Crystal; Space group; Theory; Result
Sc3OsC4; Immm; r2SCAN+rVV10; "majority-minus-minority spin polarisation of the current 0.00 %; root mean square Fermi velocity 4.51 10⁵ m/s; lowest intraband plasma frequency over all polarization directions 1.94 eV; resistivity scaling figure of merit ρ0 × λ 18.2 10⁻¹⁶ Ω m²; best-axis resistivity scaling figure of merit ρ0 × λ 8.9 10⁻¹⁶ Ω m²; worst-axis ρλ product 55.7 10⁻¹⁶ Ω m²"
rhombohedral Mg13Se7S6; #166; Boltzmann equation in the hybrid HSE06; "mean fractional phonon linewidth ⟨Γ/ω⟩ at room temperature from HSE06 2.6 %; HSE06 lattice thermal conductivity κ_lat at room temperature, averaged over x, y and z 4.14 W/m-K"